Relaxed structures from a DFT study of these cases:
- H2 adsorbed on a full inhibitor layer of 2,2,6,6-tetramethyl-3,5-heptanedione (enol) (bound by Hthd → C11H19O2* + ½ H2; 1.3 per nm²) on bare Mo(110)
- the reaction C11H19O2* + H2 → Hthd + H* at a full inhibitor layer of 2,2,6,6-tetramethyl-3,5-heptanedione (enol) (bound by Hthd → C11H19O2* + ½ H2; 1.3 per nm²) on bare Mo(110)

They can include metastable forms and reference structures, such as a clean host or a free molecule. Learned potentials proposed many of the starting structures, and made any amorphous part.

A slab (C22H40Mo88O4), relaxed in r2SCAN+rVV10 with the first 44 atoms held:
154
Lattice="12.9631 0 0 -6.1003 11.8623 0 0 0 27.5" pbc="T T F"
Mo 6.482 0 6
Mo 9.15 0.539 6
Mo 11.819 1.078 6
Mo 1.525 1.618 6
Mo 4.194 2.157 6
Mo 6.863 2.696 6
Mo 9.532 3.235 6
Mo -0.762 3.774 6
Mo 1.906 4.314 6
Mo 4.575 4.853 6
Mo 7.244 5.392 6
Mo -3.05 5.931 6
Mo -0.381 6.47 6
Mo 2.288 7.01 6
Mo 4.957 7.549 6
Mo 7.625 8.088 6
Mo -2.669 8.627 6
Mo 0 9.166 6
Mo 2.669 9.706 6
Mo 5.338 10.245 6
Mo -4.957 10.784 6
Mo -2.288 11.323 6
Mo 0 0 8.223
Mo 2.669 0.539 8.223
Mo 5.338 1.078 8.223
Mo 8.007 1.618 8.223
Mo 10.676 2.157 8.223
Mo 0.381 2.696 8.223
Mo 3.05 3.235 8.223
Mo 5.719 3.774 8.223
Mo 8.388 4.314 8.223
Mo -1.906 4.853 8.223
Mo 0.763 5.392 8.223
Mo 3.431 5.931 8.223
Mo 6.1 6.47 8.223
Mo 8.769 7.01 8.223
Mo -1.525 7.549 8.223
Mo 1.144 8.088 8.223
Mo 3.813 8.627 8.223
Mo 6.482 9.166 8.223
Mo -3.813 9.706 8.223
Mo -1.144 10.245 8.223
Mo 1.525 10.784 8.223
Mo 4.194 11.323 8.223
Mo 9.156 0.525 10.439
Mo 11.806 1.092 10.429
Mo 4.189 2.169 10.441
Mo -0.754 3.775 10.45
Mo 4.59 4.858 10.428
Mo 9.908 5.913 10.44
Mo -0.385 6.471 10.45
Mo -2.667 8.608 10.432
Mo 2.684 9.695 10.429
Mo 5.328 10.259 10.442
Mo 6.485 0.019 10.515
Mo 1.513 1.607 10.454
Mo 6.845 2.7 10.502
Mo 9.517 3.235 10.471
Mo 1.921 4.316 10.457
Mo 7.245 5.392 10.485
Mo 2.276 7.021 10.451
Mo 4.963 7.542 10.48
Mo 7.635 8.088 10.497
Mo 0.019 9.178 10.468
Mo -4.962 10.771 10.514
Mo -2.287 11.324 10.457
Mo -1.511 7.535 12.545
Mo 4.19 11.322 12.533
Mo 2.704 0.547 12.625
Mo 10.696 2.165 12.572
Mo 0.377 2.737 12.596
Mo 3.02 3.232 12.552
Mo 5.775 3.758 12.642
Mo -1.89 4.876 12.585
Mo 0.718 5.376 12.576
Mo 8.735 7.038 12.648
Mo 1.149 8.058 12.588
Mo 3.81 8.627 12.588
Mo -1.182 10.222 12.602
Mo 12.93 0.034 12.696
Mo 5.233 1.037 12.699
Mo 8.129 1.592 12.718
Mo 8.47 4.408 12.662
Mo 3.429 5.909 12.672
Mo 6.048 6.387 12.662
Mo 6.362 9.201 12.723
Mo -3.702 9.748 12.69
Mo 1.571 10.759 12.707
O 6.29 2.213 14.098
O 8.232 8.574 14.103
O -0.665 11.414 14.245
O -3.813 11.208 14.29
H 3.251 5.158 14.364
H 3.131 6.049 14.495
C 7.67 0.321 14.727
H 7.568 4.43 14.717
H 7.011 6.376 14.743
C 6.877 10.487 14.712
C 0.618 11.059 14.713
C -5.104 11.592 14.702
C 7.454 1.769 14.758
C 7.073 9.035 14.756
H 9.317 3.921 14.893
H 5.254 6.874 14.851
H 1.764 2.451 15.01
H -0.014 8.286 15.024
H 8.58 0.073 15.26
H 5.977 10.753 15.253
C 8.343 4.018 15.399
C 6.211 6.784 15.392
H -0.673 1.838 15.458
H 2.344 9.05 15.517
H -1.399 9.299 15.476
H 3.066 1.385 15.58
C 2.064 1.758 15.811
C -0.397 8.985 15.782
C 7.877 2.662 15.924
C 6.645 8.149 15.923
C 1.054 0.622 15.966
H 9.863 1.801 16.032
H 4.651 8.991 15.986
C 0.546 10.171 15.975
H 8.456 4.76 16.193
H 6.07 6.05 16.189
C -0.309 1.229 16.293
H 5.867 3.415 16.303
H 8.657 7.427 16.337
C 1.922 9.625 16.348
H 11.901 0.469 16.512
H 2.63 10.416 16.611
C 9.031 2.037 16.703
H 2.118 2.334 16.739
H -0.486 8.427 16.718
C 5.469 8.764 16.676
C 6.661 2.889 16.839
C 7.847 7.938 16.861
H -3.654 11.096 16.904
H -0.951 11.485 16.856
C 0 11.024 17.132
C -4.586 11.613 17.147
H 8.732 1.127 17.226
H -0.225 1.87 17.174
H 6.252 1.947 17.202
H 8.234 8.885 17.235
H 1.834 8.964 17.214
H 5.748 9.68 17.201
H 9.395 2.749 17.448
H 5.096 8.053 17.417
H -5.344 10.87 17.397
H 0.707 11.811 17.396
H 6.955 3.494 17.701
H 7.546 7.326 17.715
H 1.682 0.368 18.032
H -0.159 10.405 18.018

A slab (C22H40Mo88O4), relaxed in r2SCAN+rVV10 with the first 44 atoms held:
154
Lattice="12.9631 0 0 -6.1003 11.8623 0 0 0 27.5" pbc="T T F"
Mo 6.482 0 6
Mo 9.15 0.539 6
Mo 11.819 1.078 6
Mo 1.525 1.618 6
Mo 4.194 2.157 6
Mo 6.863 2.696 6
Mo 9.532 3.235 6
Mo -0.762 3.774 6
Mo 1.906 4.314 6
Mo 4.575 4.853 6
Mo 7.244 5.392 6
Mo -3.05 5.931 6
Mo -0.381 6.47 6
Mo 2.288 7.01 6
Mo 4.957 7.549 6
Mo 7.625 8.088 6
Mo -2.669 8.627 6
Mo 0 9.166 6
Mo 2.669 9.706 6
Mo 5.338 10.245 6
Mo -4.957 10.784 6
Mo -2.288 11.323 6
Mo 0 0 8.223
Mo 2.669 0.539 8.223
Mo 5.338 1.078 8.223
Mo 8.007 1.618 8.223
Mo 10.676 2.157 8.223
Mo 0.381 2.696 8.223
Mo 3.05 3.235 8.223
Mo 5.719 3.774 8.223
Mo 8.388 4.314 8.223
Mo -1.906 4.853 8.223
Mo 0.763 5.392 8.223
Mo 3.431 5.931 8.223
Mo 6.1 6.47 8.223
Mo 8.769 7.01 8.223
Mo -1.525 7.549 8.223
Mo 1.144 8.088 8.223
Mo 3.813 8.627 8.223
Mo 6.482 9.166 8.223
Mo -3.813 9.706 8.223
Mo -1.144 10.245 8.223
Mo 1.525 10.784 8.223
Mo 4.194 11.323 8.223
Mo 9.156 0.524 10.44
Mo 11.808 1.092 10.43
Mo 4.19 2.172 10.437
Mo -0.754 3.774 10.45
Mo 4.592 4.859 10.427
Mo 9.907 5.913 10.441
Mo -2.666 8.609 10.433
Mo 2.684 9.695 10.429
Mo 5.329 10.259 10.442
Mo 6.485 0.017 10.515
Mo 1.512 1.604 10.455
Mo 6.846 2.699 10.502
Mo 9.518 3.235 10.471
Mo 1.921 4.316 10.457
Mo 7.246 5.392 10.485
Mo -0.385 6.471 10.45
Mo 2.277 7.021 10.451
Mo 4.963 7.541 10.48
Mo 7.635 8.087 10.498
Mo 0.019 9.176 10.468
Mo -4.962 10.768 10.514
Mo -2.287 11.322 10.455
Mo 3.02 3.233 12.548
Mo -1.514 7.538 12.545
Mo 4.192 11.323 12.533
Mo 2.708 0.555 12.613
Mo 10.694 2.167 12.574
Mo 0.376 2.738 12.598
Mo 5.777 3.76 12.64
Mo -1.892 4.877 12.585
Mo 0.717 5.377 12.576
Mo 8.733 7.04 12.648
Mo 1.147 8.058 12.59
Mo 3.804 8.627 12.586
Mo -1.183 10.224 12.607
Mo 12.923 0.033 12.705
Mo 5.229 1.038 12.696
Mo 8.128 1.592 12.72
Mo 8.468 4.406 12.661
Mo 3.426 5.907 12.673
Mo 6.046 6.386 12.661
Mo 6.359 9.196 12.721
Mo -3.703 9.749 12.697
Mo 1.568 10.756 12.706
O 6.283 2.215 14.095
O 8.223 8.575 14.105
O -3.867 11.223 14.266
O -0.685 11.419 14.254
H 3.268 5.127 14.354
H 3.085 6.008 14.492
C 7.658 0.32 14.722
H 7.57 4.428 14.719
H 7 6.364 14.729
C 6.846 10.472 14.723
C 0.601 11.061 14.712
C -5.155 11.59 14.71
C 7.444 1.769 14.758
H 5.241 6.858 14.847
C 7.059 9.024 14.759
H 9.314 3.912 14.903
H 1.65 2.473 15.035
H -0.045 8.296 15.027
H 8.567 0.07 15.257
H 5.939 10.724 15.261
C 8.339 4.013 15.404
C 6.2 6.767 15.384
H 2.994 1.428 15.539
H -0.751 1.783 15.51
H 2.329 9.057 15.521
H -1.421 9.314 15.491
C 1.992 1.772 15.811
C -0.418 8.994 15.79
C 7.864 2.66 15.926
C 6.634 8.128 15.921
C 1.014 0.61 15.979
H 9.844 1.788 16.048
H 4.638 8.967 15.997
C 0.53 10.178 15.977
H 8.451 4.754 16.2
H 6.065 6.026 16.176
C -0.355 1.184 16.337
H 5.855 3.42 16.293
H 8.65 7.412 16.327
C 1.906 9.631 16.352
H 11.878 0.405 16.575
H 2.613 10.42 16.618
C 9.01 2.029 16.714
H 2.065 2.331 16.747
H -0.503 8.435 16.725
C 5.459 8.738 16.682
C 6.644 2.893 16.835
H -0.959 11.507 16.849
C 7.837 7.914 16.856
H -3.649 11.097 16.867
C -0.014 11.036 17.131
C -4.58 11.6 17.14
H 8.702 1.121 17.235
H -0.266 1.827 17.217
H 6.229 1.952 17.196
H 8.22 8.858 17.241
H 1.816 8.969 17.217
H 5.739 9.65 17.211
H 5.09 8.021 17.42
H -5.321 10.845 17.405
H 0.699 11.816 17.4
H 9.373 2.74 17.46
H 6.935 3.497 17.697
H 7.539 7.291 17.703
H 1.706 0.351 18.025
H -0.187 10.42 18.017

A slab (C22H38Mo88O4), relaxed in r2SCAN+rVV10 with the first 44 atoms held:
152
Lattice="12.9631 0 0 -6.1003 11.8623 0 0 0 27.5" pbc="T T F"
Mo 6.482 0 6
Mo 9.15 0.539 6
Mo 11.819 1.078 6
Mo 1.525 1.618 6
Mo 4.194 2.157 6
Mo 6.863 2.696 6
Mo 9.532 3.235 6
Mo -0.762 3.774 6
Mo 1.906 4.314 6
Mo 4.575 4.853 6
Mo 7.244 5.392 6
Mo -3.05 5.931 6
Mo -0.381 6.47 6
Mo 2.288 7.01 6
Mo 4.957 7.549 6
Mo 7.625 8.088 6
Mo -2.669 8.627 6
Mo 0 9.166 6
Mo 2.669 9.706 6
Mo 5.338 10.245 6
Mo -4.957 10.784 6
Mo -2.288 11.323 6
Mo 0 0 8.223
Mo 2.669 0.539 8.223
Mo 5.338 1.078 8.223
Mo 8.007 1.618 8.223
Mo 10.676 2.157 8.223
Mo 0.381 2.696 8.223
Mo 3.05 3.235 8.223
Mo 5.719 3.774 8.223
Mo 8.388 4.314 8.223
Mo -1.906 4.853 8.223
Mo 0.763 5.392 8.223
Mo 3.431 5.931 8.223
Mo 6.1 6.47 8.223
Mo 8.769 7.01 8.223
Mo -1.525 7.549 8.223
Mo 1.144 8.088 8.223
Mo 3.813 8.627 8.223
Mo 6.482 9.166 8.223
Mo -3.813 9.706 8.223
Mo -1.144 10.245 8.223
Mo 1.525 10.784 8.223
Mo 4.194 11.323 8.223
Mo 9.155 0.523 10.438
Mo 11.804 1.092 10.429
Mo 4.193 2.174 10.432
Mo 1.912 4.31 10.447
Mo 4.58 4.871 10.442
Mo 9.908 5.913 10.443
Mo -0.387 6.474 10.447
Mo -2.668 8.611 10.432
Mo 2.685 9.691 10.429
Mo 5.333 10.261 10.439
Mo 6.487 0.015 10.512
Mo 1.512 1.606 10.463
Mo 6.849 2.699 10.5
Mo 9.515 3.234 10.469
Mo -0.755 3.779 10.46
Mo 7.244 5.392 10.49
Mo 2.281 7.005 10.46
Mo 4.973 7.55 10.469
Mo 7.64 8.085 10.5
Mo 0.012 9.178 10.462
Mo -4.962 10.769 10.513
Mo -2.288 11.323 10.455
Mo 3.029 3.249 12.549
Mo -1.504 7.535 12.549
Mo 4.194 11.322 12.533
Mo 2.709 0.556 12.608
Mo 10.695 2.161 12.572
Mo 0.384 2.739 12.595
Mo 5.758 3.753 12.649
Mo -1.886 4.876 12.577
Mo 0.762 5.392 12.601
Mo 3.41 5.908 12.578
Mo 8.731 7.031 12.649
Mo 1.141 8.046 12.594
Mo 3.793 8.623 12.573
Mo -1.184 10.227 12.608
Mo 12.923 0.032 12.708
Mo 5.234 1.043 12.69
Mo 8.133 1.586 12.717
Mo 8.461 4.403 12.663
Mo 6.027 6.381 12.663
Mo 6.356 9.197 12.717
Mo -3.709 9.741 12.69
Mo 1.566 10.752 12.707
O 6.272 2.217 14.102
O 8.215 8.567 14.102
O -3.864 11.215 14.256
O -0.712 11.432 14.256
C 7.641 0.316 14.72
H 7.555 4.427 14.716
H 6.932 6.357 14.716
C 6.847 10.469 14.72
C 0.572 11.066 14.709
C -5.147 11.581 14.71
C 7.438 1.766 14.753
C 7.05 9.019 14.754
H 9.306 3.916 14.877
H 5.182 6.869 14.877
H 1.693 2.455 15.04
H -0.172 8.331 15.038
H 8.545 0.058 15.259
H 5.943 10.727 15.26
C 8.336 4.013 15.39
C 6.152 6.772 15.39
H 3.022 1.391 15.54
H -0.715 1.799 15.518
H 2.236 8.98 15.517
H -1.499 9.397 15.542
C 2.025 1.747 15.812
C -0.502 9.039 15.812
C 7.873 2.656 15.917
C 6.615 8.128 15.917
C 1.032 0.597 15.98
H 9.856 1.787 16.003
H 4.632 8.998 16.004
C 0.493 10.187 15.979
H 8.456 4.753 16.185
H 6.031 6.032 16.185
C -0.33 1.187 16.34
H 5.867 3.408 16.315
H 8.621 7.376 16.314
C 1.854 9.595 16.338
H 11.892 0.417 16.569
H 2.598 10.364 16.563
C 9.035 2.029 16.684
H 2.106 2.305 16.749
H -0.582 8.48 16.749
C 5.454 8.756 16.685
C 6.668 2.888 16.845
C 7.821 7.896 16.845
H -3.644 11.068 16.863
H -0.928 11.582 16.863
C -0.003 11.069 17.137
C -4.57 11.579 17.138
H 8.738 1.121 17.213
H -0.234 1.821 17.225
H 6.265 1.949 17.221
H 8.224 8.836 17.22
H 1.758 8.964 17.225
H 5.751 9.664 17.214
H 9.411 2.74 17.422
H 5.078 8.045 17.424
H -5.318 10.83 17.401
H 0.747 11.815 17.401
H 6.972 3.5 17.699
H 7.517 7.285 17.698
H 1.722 0.325 18.024
H -0.196 10.46 18.024

A slab (C22H38Mo88O4), relaxed in r2SCAN+rVV10 with the first 44 atoms held:
152
Lattice="12.9631 0 0 -6.1003 11.8623 0 0 0 27.5" pbc="T T F"
Mo 6.482 0 6
Mo 9.15 0.539 6
Mo 11.819 1.078 6
Mo 1.525 1.618 6
Mo 4.194 2.157 6
Mo 6.863 2.696 6
Mo 9.532 3.235 6
Mo -0.762 3.774 6
Mo 1.906 4.314 6
Mo 4.575 4.853 6
Mo 7.244 5.392 6
Mo -3.05 5.931 6
Mo -0.381 6.47 6
Mo 2.288 7.01 6
Mo 4.957 7.549 6
Mo 7.625 8.088 6
Mo -2.669 8.627 6
Mo 0 9.166 6
Mo 2.669 9.706 6
Mo 5.338 10.245 6
Mo -4.957 10.784 6
Mo -2.288 11.323 6
Mo 0 0 8.223
Mo 2.669 0.539 8.223
Mo 5.338 1.078 8.223
Mo 8.007 1.618 8.223
Mo 10.676 2.157 8.223
Mo 0.381 2.696 8.223
Mo 3.05 3.235 8.223
Mo 5.719 3.774 8.223
Mo 8.388 4.314 8.223
Mo -1.906 4.853 8.223
Mo 0.763 5.392 8.223
Mo 3.431 5.931 8.223
Mo 6.1 6.47 8.223
Mo 8.769 7.01 8.223
Mo -1.525 7.549 8.223
Mo 1.144 8.088 8.223
Mo 3.813 8.627 8.223
Mo 6.482 9.166 8.223
Mo -3.813 9.706 8.223
Mo -1.144 10.245 8.223
Mo 1.525 10.784 8.223
Mo 4.194 11.323 8.223
Mo 9.154 0.526 10.439
Mo 11.804 1.098 10.426
Mo 1.517 1.619 10.449
Mo 1.915 4.311 10.448
Mo 4.577 4.87 10.446
Mo 9.906 5.912 10.439
Mo -0.384 6.474 10.448
Mo -2.673 8.603 10.421
Mo 2.679 9.692 10.443
Mo 5.329 10.268 10.44
Mo 6.489 0.024 10.502
Mo 4.191 2.163 10.453
Mo 6.846 2.704 10.501
Mo 9.517 3.236 10.468
Mo -0.754 3.783 10.455
Mo 7.241 5.393 10.49
Mo 2.283 7.008 10.464
Mo 4.971 7.552 10.473
Mo 7.636 8.09 10.497
Mo 0.016 9.182 10.465
Mo -4.958 10.78 10.511
Mo -2.285 11.333 10.456
Mo -1.505 7.516 12.541
Mo -1.185 10.189 12.55
Mo 4.185 11.322 12.53
Mo 10.713 2.168 12.571
Mo 0.393 2.742 12.584
Mo 3.038 3.234 12.557
Mo -1.882 4.878 12.58
Mo 0.765 5.383 12.598
Mo 3.417 5.909 12.581
Mo 8.731 7.025 12.645
Mo 1.146 8.059 12.617
Mo 3.812 8.628 12.582
Mo 0.008 0.035 12.675
Mo 2.687 0.523 12.674
Mo 5.265 1.042 12.708
Mo 8.148 1.611 12.705
Mo 5.758 3.735 12.661
Mo 8.463 4.41 12.663
Mo 6.03 6.392 12.657
Mo 6.365 9.223 12.721
Mo -3.703 9.722 12.668
Mo 1.574 10.774 12.732
O 6.323 2.208 14.147
O 8.243 8.556 14.102
O -0.476 11.364 14.127
O -3.646 11.126 14.337
H 6.937 6.423 14.745
C 7.101 9.067 14.744
C 6.977 10.533 14.672
C 0.758 11.069 14.749
C -4.925 11.575 14.686
C 7.773 0.35 14.753
C 7.535 1.792 14.751
H 9.14 4.146 14.772
H 7.332 4.439 14.836
H 5.196 6.956 14.877
H 2.204 2.335 15
H 1.069 8.268 15.08
H -0.677 8.683 15.051
H 6.099 10.855 15.222
H 8.698 0.127 15.271
H -0.297 2.049 15.323
C 8.216 4.1 15.393
C 6.157 6.854 15.406
H 10.084 2.069 15.639
C 0.243 8.741 15.641
H 3.342 1.16 15.699
C 2.373 1.642 15.838
C 1.234 0.627 15.94
C 8.019 2.677 15.897
C 6.629 8.214 15.92
H 4.669 9.112 15.909
C 0.591 10.185 15.997
C -0.072 1.383 16.165
H 8.373 4.816 16.203
H 6.016 6.13 16.212
H 2.729 9.886 16.185
H 12.037 0.714 16.292
H -1.505 10.682 16.298
C 9.356 2.186 16.45
H 8.617 7.454 16.378
H 0.097 8.142 16.545
H 5.987 3.004 16.62
C 5.454 8.875 16.634
H 2.413 2.244 16.75
C 1.882 10.171 16.813
C -0.561 10.757 16.84
C 7.805 7.982 16.884
H 9.267 1.238 16.982
C 6.956 2.679 17.007
H -3.7 10.986 16.999
H 0.007 1.994 17.069
H -0.392 11.81 17.075
H 9.752 2.925 17.151
H 5.74 9.792 17.153
C -4.584 11.603 17.165
H 8.201 8.921 17.266
H 2.088 11.143 17.264
H 6.84 1.679 17.43
H 5.036 8.187 17.372
H -5.432 10.952 17.378
H 1.8 9.439 17.619
H 7.474 7.377 17.732
H 7.253 3.354 17.814
H -0.651 10.205 17.779
H 1.692 0.361 18.047

A slab (C11H20Mo88O2), relaxed in r2SCAN+rVV10 with the first 44 atoms held:
121
Lattice="12.9631 0 0 -6.1003 11.8623 0 0 0 27.5" pbc="T T F"
Mo 6.482 0 6
Mo 9.15 0.539 6
Mo 11.819 1.078 6
Mo 1.525 1.618 6
Mo 4.194 2.157 6
Mo 6.863 2.696 6
Mo 9.532 3.235 6
Mo -0.762 3.774 6
Mo 1.906 4.314 6
Mo 4.575 4.853 6
Mo 7.244 5.392 6
Mo -3.05 5.931 6
Mo -0.381 6.47 6
Mo 2.288 7.01 6
Mo 4.957 7.549 6
Mo 7.625 8.088 6
Mo -2.669 8.627 6
Mo 0 9.166 6
Mo 2.669 9.706 6
Mo 5.338 10.245 6
Mo -4.957 10.784 6
Mo -2.288 11.323 6
Mo 0 0 8.223
Mo 2.669 0.539 8.223
Mo 5.338 1.078 8.223
Mo 8.007 1.618 8.223
Mo 10.676 2.157 8.223
Mo 0.381 2.696 8.223
Mo 3.05 3.235 8.223
Mo 5.719 3.774 8.223
Mo 8.388 4.314 8.223
Mo -1.906 4.853 8.223
Mo 0.763 5.392 8.223
Mo 3.431 5.931 8.223
Mo 6.1 6.47 8.223
Mo 8.769 7.01 8.223
Mo -1.525 7.549 8.223
Mo 1.144 8.088 8.223
Mo 3.813 8.627 8.223
Mo 6.482 9.166 8.223
Mo -3.813 9.706 8.223
Mo -1.144 10.245 8.223
Mo 1.525 10.784 8.223
Mo 4.194 11.323 8.223
Mo 11.815 1.085 10.445
Mo 4.192 2.162 10.429
Mo 4.579 4.857 10.448
Mo 2.285 7.011 10.449
Mo 5.329 10.259 10.436
Mo 6.484 0.002 10.454
Mo 9.149 0.538 10.468
Mo 1.507 1.601 10.474
Mo 6.869 2.694 10.455
Mo 9.527 3.24 10.468
Mo -0.762 3.773 10.466
Mo 1.903 4.304 10.459
Mo 7.249 5.395 10.47
Mo -3.044 5.918 10.452
Mo -0.381 6.467 10.462
Mo 4.96 7.553 10.46
Mo 7.64 8.081 10.495
Mo -2.67 8.609 10.462
Mo -0.008 9.173 10.461
Mo 2.667 9.693 10.457
Mo -4.955 10.755 10.509
Mo -2.299 11.322 10.456
Mo 2.754 0.578 12.592
Mo 5.341 1.065 12.58
Mo 8.011 1.616 12.596
Mo 10.666 2.169 12.583
Mo 0.381 2.703 12.627
Mo 3.054 3.228 12.592
Mo 5.728 3.757 12.604
Mo 8.385 4.332 12.593
Mo -1.932 4.877 12.594
Mo 0.75 5.394 12.588
Mo 3.417 5.923 12.614
Mo 6.051 6.417 12.628
Mo -1.521 7.553 12.572
Mo 1.147 8.073 12.6
Mo 3.784 8.612 12.599
Mo -1.108 10.235 12.581
Mo 1.53 10.772 12.606
Mo 4.176 11.332 12.561
Mo 8.743 7.039 12.665
Mo 6.35 9.155 12.701
Mo -3.725 9.747 12.731
Mo 6.808 11.851 12.715
H 4.104 4.352 13.734
O 8.188 8.574 14.141
O -4.135 11.295 14.163
H 5.492 6.536 14.742
C -5.394 11.564 14.743
C 6.972 8.96 14.752
C 6.697 10.394 14.769
H 0.341 2.535 14.92
H 7.289 6.232 14.934
H 2.102 2.103 14.998
H 5.763 10.59 15.28
C 6.379 6.612 15.415
C 1.148 2.079 15.534
H 4.429 8.595 15.675
C 0.757 0.661 15.944
H 11.565 0.98 15.907
C 6.527 8.05 15.898
H 6.153 5.927 16.236
H 1.244 2.728 16.409
H 2.805 0.144 16.485
C 5.181 8.501 16.467
C 12.353 0.735 16.627
H 8.574 7.791 16.606
C 1.811 0.144 16.936
C 7.6 8.089 16.998
H 5.255 9.454 16.993
H 5.996 11.661 17.125
H 4.824 7.757 17.181
H -4.519 10.987 17.249
H -0.593 1.519 17.386
H 7.686 9.093 17.416
H 1.832 0.778 17.825
H 7.331 7.408 17.808

A slab (C22H38Mo88O4), relaxed in r2SCAN+rVV10 with the first 44 atoms held:
152
Lattice="12.9631 0 0 -6.1003 11.8623 0 0 0 27.5" pbc="T T F"
Mo 6.482 0 6
Mo 9.15 0.539 6
Mo 11.819 1.078 6
Mo 1.525 1.618 6
Mo 4.194 2.157 6
Mo 6.863 2.696 6
Mo 9.532 3.235 6
Mo -0.762 3.774 6
Mo 1.906 4.314 6
Mo 4.575 4.853 6
Mo 7.244 5.392 6
Mo -3.05 5.931 6
Mo -0.381 6.47 6
Mo 2.288 7.01 6
Mo 4.957 7.549 6
Mo 7.625 8.088 6
Mo -2.669 8.627 6
Mo 0 9.166 6
Mo 2.669 9.706 6
Mo 5.338 10.245 6
Mo -4.957 10.784 6
Mo -2.288 11.323 6
Mo 0 0 8.223
Mo 2.669 0.539 8.223
Mo 5.338 1.078 8.223
Mo 8.007 1.618 8.223
Mo 10.676 2.157 8.223
Mo 0.381 2.696 8.223
Mo 3.05 3.235 8.223
Mo 5.719 3.774 8.223
Mo 8.388 4.314 8.223
Mo -1.906 4.853 8.223
Mo 0.763 5.392 8.223
Mo 3.431 5.931 8.223
Mo 6.1 6.47 8.223
Mo 8.769 7.01 8.223
Mo -1.525 7.549 8.223
Mo 1.144 8.088 8.223
Mo 3.813 8.627 8.223
Mo 6.482 9.166 8.223
Mo -3.813 9.706 8.223
Mo -1.144 10.245 8.223
Mo 1.525 10.784 8.223
Mo 4.194 11.323 8.223
Mo 9.154 0.524 10.44
Mo 11.804 1.094 10.428
Mo 4.192 2.172 10.436
Mo 1.912 4.31 10.447
Mo 4.579 4.871 10.443
Mo 9.908 5.913 10.441
Mo -0.386 6.474 10.447
Mo -2.668 8.609 10.429
Mo 2.684 9.693 10.431
Mo 5.333 10.263 10.44
Mo 6.488 0.017 10.513
Mo 1.513 1.608 10.461
Mo 6.848 2.7 10.501
Mo 9.515 3.235 10.468
Mo -0.755 3.78 10.459
Mo 7.244 5.392 10.49
Mo 2.281 7.006 10.46
Mo 4.973 7.55 10.469
Mo 7.639 8.087 10.498
Mo 0.014 9.181 10.465
Mo -4.961 10.771 10.511
Mo -2.287 11.326 10.456
Mo -1.502 7.53 12.548
Mo 4.19 11.322 12.533
Mo 2.705 0.549 12.62
Mo 10.699 2.162 12.572
Mo 0.387 2.739 12.593
Mo 3.032 3.245 12.552
Mo -1.883 4.878 12.577
Mo 0.764 5.39 12.602
Mo 3.412 5.909 12.578
Mo 8.732 7.03 12.647
Mo 1.144 8.047 12.595
Mo 3.799 8.623 12.576
Mo -1.185 10.219 12.595
Mo 12.932 0.036 12.701
Mo 5.236 1.041 12.697
Mo 8.135 1.593 12.717
Mo 5.759 3.751 12.65
Mo 8.463 4.405 12.663
Mo 6.03 6.384 12.662
Mo 6.359 9.202 12.718
Mo -3.706 9.738 12.684
Mo 1.573 10.756 12.719
O 6.28 2.217 14.106
O 8.222 8.565 14.099
O -0.658 11.417 14.231
O -3.81 11.195 14.276
C 7.671 0.331 14.732
H 7.557 4.443 14.71
H 6.931 6.372 14.724
C 6.878 10.484 14.709
C 0.619 11.069 14.72
C -5.096 11.581 14.701
C 7.452 1.778 14.756
C 7.064 9.03 14.752
H 9.311 3.935 14.865
H 5.185 6.891 14.885
H 1.794 2.439 15.023
H -0.077 8.322 15.052
H 8.579 0.085 15.27
H 5.98 10.757 15.25
C 8.342 4.032 15.381
C 6.155 6.792 15.398
H -0.633 1.847 15.487
H -1.439 9.362 15.515
H 3.094 1.354 15.558
H 2.299 9.027 15.567
C 2.1 1.733 15.809
C -0.44 9.028 15.811
C 7.885 2.677 15.915
C 6.624 8.149 15.92
C 1.082 0.604 15.969
H 9.873 1.82 16.008
H 4.649 9.033 15.998
C 0.526 10.198 15.992
H 8.464 4.775 16.173
H 6.033 6.056 16.197
C -0.272 1.222 16.312
H 5.877 3.426 16.309
H 8.628 7.392 16.32
C 1.892 9.636 16.38
H 11.929 0.469 16.525
H 2.615 10.42 16.618
C 9.048 2.058 16.686
H 2.174 2.299 16.742
C 5.466 8.787 16.683
C 6.679 2.91 16.842
C 7.828 7.914 16.849
H -0.529 8.476 16.751
H -0.935 11.578 16.834
H -3.637 11.046 16.871
C -0.011 11.079 17.133
C -4.551 11.583 17.137
H 8.755 1.15 17.217
H -0.175 1.85 17.201
H 6.278 1.971 17.221
H 8.233 8.853 17.225
H 5.768 9.694 17.21
H 1.791 9.004 17.266
H 9.418 2.774 17.423
H 5.082 8.081 17.422
H -5.319 10.856 17.404
H 0.722 11.836 17.412
H 6.981 3.525 17.692
H 7.522 7.304 17.703
H 1.755 0.332 18.019
H -0.22 10.472 18.018
